Simulation summary

| Compound | System | Theory | Remark | Result |
|---|---|---|---|---|
| Langmuir–Hinshelwood step HI* + O* → OH* + I* on the (110) surface of Mo precovered with 10.7 O per nm² | lateral cell area: 1.12 nm² | harmonic transition-state theory on rev-vdW-DF2 | this method missed its lab check on clean surfaces' barriers; the layer has a lower arrangement that the search missed | log10 of the forward rate constant in s⁻¹ (200 °C, per site at unit coverages) 5.7; log10 of the forward rate constant in s⁻¹ (300 °C, per site at unit coverages) 6.9; log10 of the forward rate constant in s⁻¹ (400 °C, per site at unit coverages) 7.8; log10 of the backward rate constant in s⁻¹ (300 °C, per site at unit coverages) -2.3 |
| Ru(acac)3* → Ru(CH3C(O)CHC(CH2)O)(acac)2* + H* step on ruthenium (10-15) bearing 5.9 adsorbed Si atoms per nm² | 1.69 nm² cell, acac: acetylacetonate | harmonic transition-state theory on rev-vdW-DF2 | this method missed its lab check on clean surfaces' barriers; may be too fast, as any rise to the separated fragments isn't counted | log10 of the forward rate constant in s⁻¹ (200 °C) 11.2; log10 of the forward rate constant in s⁻¹ (300 °C) 11.6; log10 of the forward rate constant in s⁻¹ (400 °C) 11.9; log10 of the reaction probability per collision from the gas (300 °C) 0.0 |
| elementary step Si3H8(ads) + Br(ads) → SiH3SiH2SiH2(ads) + HBr(ads) on ScSi(010) (Sc/Si termination, axes c < a < b) | - | harmonic transition-state theory on RPBE//rev-vdW-DF2 | no saddle, and the path may rise further | log10 of the forward rate constant in s⁻¹ (200 °C, per site at unit coverages) -16.2; log10 of the forward rate constant in s⁻¹ (300 °C, per site at unit coverages) -10.7; log10 of the forward rate constant in s⁻¹ (400 °C, per site at unit coverages) -6.8 |
| conversion of adsorbed CH2CHCH and adsorbed oxygen into adsorbed CHCHCH and adsorbed OH on Pt(111) | - | harmonic transition-state theory on rev-vdW-DF2 | this method missed its lab check on barriers | log10 of the forward rate constant in s⁻¹ (200 °C, per site at unit coverages) 0.9; log10 of the forward rate constant in s⁻¹ (300 °C, per site at unit coverages) 3.1; log10 of the forward rate constant in s⁻¹ (400 °C, per site at unit coverages) 4.6; log10 of the backward rate constant in s⁻¹ (300 °C, per site at unit coverages) 4.2 |
| Cu(CH3CH(CH2)CH3)* → Cu* + CH3CH(CH2)CH3* on the Al/Cu-terminated θ-CuAl2(101) surface | - | harmonic transition-state theory on r2SCAN+rVV10//rev-vdW-DF2 | the same calculation in rev-vdW-DF2 missed its lab check on barriers; a bond is so stretched that an adsorbate may be little more than its pieces; the surface itself rearranges; only an estimate, as no saddle converged | log10 of the forward rate constant in s⁻¹ (200 °C) 10.4; log10 of the forward rate constant in s⁻¹ (300 °C) 10.7; log10 of the forward rate constant in s⁻¹ (400 °C) 11.0 |
| Ni2Al3(10-11) surface reaction Al(CH2CHCH2)(N(CH3)2) → Al(CH2CHCH2) + N(CH3)2 (Al termination, all species adsorbed) | - | harmonic transition-state theory on r2SCAN+rVV10//rev-vdW-DF2 | the same calculation in rev-vdW-DF2 missed its lab check on barriers | log10 of the forward rate constant in s⁻¹ (200 °C) 4.3; log10 of the forward rate constant in s⁻¹ (300 °C) 5.8; log10 of the forward rate constant in s⁻¹ (400 °C) 6.9; log10 of the backward rate constant in s⁻¹ (300 °C, per site at unit coverages) 8.5 |
| the reaction SiH2I2* → SiHI2* + H* on Si-terminated C54-TiSi2(111) precovered with 3.7 N(CH3)2 per nm² | 1.36 nm² cell | harmonic transition-state theory on rev-vdW-DF2 | this method missed its lab check on clean surfaces' barriers; it may split as it lands | log10 of the forward rate constant in s⁻¹ (200 °C) 3.6; log10 of the forward rate constant in s⁻¹ (300 °C) 5.3; log10 of the forward rate constant in s⁻¹ (400 °C) 6.5 |
| the reaction SiHCl3* → SiCl3* + H* on Si-terminated CoSi2(111) precovered with 4.0 (Cp) per nm² | 1.49 nm² cell | harmonic transition-state theory on RPBE//rev-vdW-DF2 | the layer has a lower arrangement that the search missed; the barrier may be too low, as DFT didn't follow the whole path; may be too fast, as any rise to the separated fragments isn't counted; the reactant is unbound in this method, so this means little | log10 of the forward rate constant in s⁻¹ (200 °C) -9.0; log10 of the forward rate constant in s⁻¹ (300 °C) -5.2; log10 of the forward rate constant in s⁻¹ (400 °C) -2.5 |
| reaction Zr(CH3)* + H* → Zr* + CH4* on Si-terminated ZrSi2(021) (axes c < a < b) | - | harmonic transition-state theory on optB88-vdW//rev-vdW-DF2 | the same calculation in rev-vdW-DF2 missed its lab check on barriers; only an estimate, as no saddle converged | log10 of the forward rate constant in s⁻¹ (200 °C, per site at unit coverages) 1.4; log10 of the forward rate constant in s⁻¹ (300 °C, per site at unit coverages) 3.3; log10 of the forward rate constant in s⁻¹ (400 °C, per site at unit coverages) 4.6; log10 of the backward rate constant in s⁻¹ (300 °C, per site at unit coverages) 5.6 |
| reaction HI* → H* + I* on Ir(111) precovered with 1.9 (MeCp) per nm² | lateral cell area: 1.61 nm² | harmonic transition-state theory on rev-vdW-DF2 | this method missed its lab check on clean surfaces' barriers; the saddle is mainly another motion than the bond's breaking | log10 of the forward rate constant in s⁻¹ (200 °C) 10.6; log10 of the forward rate constant in s⁻¹ (300 °C) 11.0; log10 of the forward rate constant in s⁻¹ (400 °C) 11.3; log10 of the backward rate constant in s⁻¹ (300 °C, per site at unit coverages) -3.4 |
| the reaction SiH3Cl* → SiH2Cl* + H* on Co/Si-terminated CoSi(100) precovered with 3.2 Me-amd per nm² | 1.56 nm² cell, Me-amd: N,N'-dimethylacetamidinate | harmonic transition-state theory on optB88-vdW//rev-vdW-DF2 | the same calculation in rev-vdW-DF2 missed its lab check on clean surfaces' barriers; the surface itself rearranges; the layer rearranges into a higher form than its reference, and a lower one may exist; it may split as it lands; the layer has a lower arrangement that the search missed | log10 of the forward rate constant in s⁻¹ (200 °C) 11.5; log10 of the forward rate constant in s⁻¹ (300 °C) 11.9; log10 of the forward rate constant in s⁻¹ (400 °C) 12.1 |
| elementary step CH2C(O)CHCC* + * → CHC(O)CHCC* + H* on Rh(100) | - | harmonic transition-state theory on optB88-vdW//rev-vdW-DF2 | the same calculation in rev-vdW-DF2 missed its lab check on barriers | log10 of the forward rate constant in s⁻¹ (200 °C) 4.4; log10 of the forward rate constant in s⁻¹ (300 °C) 6.0; log10 of the forward rate constant in s⁻¹ (400 °C) 7.2; log10 of the backward rate constant in s⁻¹ (300 °C, per site at unit coverages) 8.6 |
| CHNH2* → CHNH* + H*, Al/Cu-terminated η2-CuAl(001), axes b < c < a | - | harmonic transition-state theory on optB88-vdW//rev-vdW-DF2 | the same calculation in rev-vdW-DF2 missed its lab check on barriers | log10 of the forward rate constant in s⁻¹ (200 °C) 4.5; log10 of the forward rate constant in s⁻¹ (300 °C) 6.1; log10 of the forward rate constant in s⁻¹ (400 °C) 7.2; log10 of the backward rate constant in s⁻¹ (300 °C, per site at unit coverages) 2.2 |
| the reaction [CH3][N]1[SiH]2[N]([CH3])[C]12[CH3]* → cyclo[C(CH3)N(CH3)SiHN(CH3)]* on Ni(111) | - | harmonic transition-state theory on r2SCAN+rVV10//rev-vdW-DF2 | the same calculation in rev-vdW-DF2 missed its lab check on barriers; it probably has a faster way to split; further bonds break past the saddle | log10 of the forward rate constant in s⁻¹ (200 °C) 4.1; log10 of the forward rate constant in s⁻¹ (300 °C) 5.3; log10 of the forward rate constant in s⁻¹ (400 °C) 6.1; log10 of the reaction probability per collision from the gas (300 °C) 0.0 |
| dissociation of adsorbed CH2CC into CHCC* and H* on Al-terminated NiAl(100) | - | harmonic transition-state theory on rev-vdW-DF2 | this method missed its lab check on barriers | log10 of the forward rate constant in s⁻¹ (200 °C) -0.2; log10 of the forward rate constant in s⁻¹ (300 °C) 2.3; log10 of the forward rate constant in s⁻¹ (400 °C) 4.0; log10 of the backward rate constant in s⁻¹ (300 °C, per site at unit coverages) 0.4 |
| the reaction Al(CH3)2Cl* → Al(CH3)Cl* + CH3* on Al/Co-terminated CoAl(110) precovered with 6.6 CH3 per nm² | 0.91 nm² cell | harmonic transition-state theory on RPBE//rev-vdW-DF2 | the layer rearranges into a higher form than its reference, and a lower one may exist; an adsorbed state may be short-lived; the barrier may be too high, as the path starts above the reactants' lowest state; the saddle has no imaginary mode on a rigid slab; may be too fast, as any rise to the separated fragments isn't counted; the reactant is unbound in this method, so this means little | log10 of the forward rate constant in s⁻¹ (200 °C) 1.3; log10 of the forward rate constant in s⁻¹ (300 °C) 3.2; log10 of the forward rate constant in s⁻¹ (400 °C) 4.6 |
| Rh(CH2CHCH2)(CO)2* → Rh(CH2CHCH)(CO)2* + H* on Si-terminated RhSi(011) (MnP type, b < a < c) with 7.6 Cl nm⁻² preadsorbed | lateral cell area: 1.58 nm² | harmonic transition-state theory on rev-vdW-DF2 | this method missed its lab check on clean surfaces' barriers; the layer rearranges into a higher form than its reference, and a lower one may exist; the barrier may be too low, as DFT didn't follow the whole path; may be too fast, as any rise to the separated fragments isn't counted | log10 of the forward rate constant in s⁻¹ (200 °C) 4.4; log10 of the forward rate constant in s⁻¹ (300 °C) 6.1; log10 of the forward rate constant in s⁻¹ (400 °C) 7.3; log10 of the reaction probability per collision from the gas (300 °C, if the layer doesn't block it) -4.5 |
| HCN(ads) → CH(ads) + N(ads) on RuAl(110) with mixed Al/Ru termination | - | harmonic transition-state theory on RPBE//rev-vdW-DF2 | - | log10 of the forward rate constant in s⁻¹ (200 °C) -1.9; log10 of the forward rate constant in s⁻¹ (300 °C) 0.8; log10 of the forward rate constant in s⁻¹ (400 °C) 2.6; log10 of the backward rate constant in s⁻¹ (300 °C, per site at unit coverages) -3.4; log10 of the reaction probability per collision from the gas (300 °C) -3.8 |
| dissociation of adsorbed SiBrCH3 into SiCH3* and Br* on Si-terminated Mo5Si3(110) | - | harmonic transition-state theory on r2SCAN+rVV10//rev-vdW-DF2 | the same calculation in rev-vdW-DF2 missed its lab check on barriers | log10 of the forward rate constant in s⁻¹ (200 °C) 6.9; log10 of the forward rate constant in s⁻¹ (300 °C) 7.9; log10 of the forward rate constant in s⁻¹ (400 °C) 8.6; log10 of the backward rate constant in s⁻¹ (300 °C, per site at unit coverages) 2.6 |
| bond cleavage in Ta(CH3O)4(NH2)* yielding Ta(CH3O)4(NH)* + H* on ε-TaN(10-11) terminated by N atoms | - | harmonic transition-state theory on rev-vdW-DF2 | this method missed its lab check on barriers; a bond is so stretched that an adsorbate may be little more than its pieces | log10 of the forward rate constant in s⁻¹ (200 °C) 3.0; log10 of the forward rate constant in s⁻¹ (300 °C) 4.9; log10 of the forward rate constant in s⁻¹ (400 °C) 6.2 |
| H elimination from adsorbed Si2H6 to adsorbed SiH3SiH2 on Si-terminated IrSi(011) (lattice axes b < a < c) carrying 8.9 Cl/nm² | lateral cell area: 1.57 nm² | harmonic transition-state theory on optB88-vdW//rev-vdW-DF2 | the same calculation in rev-vdW-DF2 missed its lab check on clean surfaces' barriers | log10 of the forward rate constant in s⁻¹ (200 °C) 2.0; log10 of the forward rate constant in s⁻¹ (300 °C) 3.3; log10 of the forward rate constant in s⁻¹ (400 °C) 4.3; log10 of the backward rate constant in s⁻¹ (300 °C, per site at unit coverages) -3.7; log10 of the reaction probability per collision from the gas (300 °C, if the layer doesn't block it) -8.0 |
| the reaction Si3H8* → SiH3SiH2* + SiH3* on Si-terminated NiSi2(111) precovered with 1.7 PF3 per nm² | 1.15 nm² cell | harmonic transition-state theory on rev-vdW-DF2 | this method missed its lab check on clean surfaces' barriers; only an estimate, as no saddle converged | log10 of the forward rate constant in s⁻¹ (200 °C) 3.4; log10 of the forward rate constant in s⁻¹ (300 °C) 4.9; log10 of the forward rate constant in s⁻¹ (400 °C) 5.9 |
| the reaction SiH3Cl* → SiH2Cl* + H* on Si-terminated TaSi2(10-12) precovered with 11.8 Si per nm² | 1.53 nm² cell | harmonic transition-state theory on optB88-vdW//rev-vdW-DF2 | the same calculation in rev-vdW-DF2 missed its lab check on clean surfaces' barriers | log10 of the forward rate constant in s⁻¹ (200 °C) 6.2; log10 of the forward rate constant in s⁻¹ (300 °C) 7.2; log10 of the forward rate constant in s⁻¹ (400 °C) 7.9; log10 of the backward rate constant in s⁻¹ (300 °C, per site at unit coverages) -1.3; log10 of the reaction probability per collision from the gas (300 °C) -4.0 |
| MoCl5(ads) → MoCl4(ads) + Cl(ads) on Si-terminated tetragonal MoSi2(112), CH3-precovered at 6.5 nm⁻² | lateral cell area: 1.24 nm² | harmonic transition-state theory on RPBE//rev-vdW-DF2 | the surface itself rearranges; includes a transfer of charge that depends on the cell, and is probably overstated; it may split as it lands; the layer has a lower arrangement that the search missed; may include a further rebuilding of the surface; may be too fast, as any rise to the separated fragments isn't counted | log10 of the forward rate constant in s⁻¹ (200 °C) 4.9; log10 of the forward rate constant in s⁻¹ (300 °C) 6.3; log10 of the forward rate constant in s⁻¹ (400 °C) 7.2 |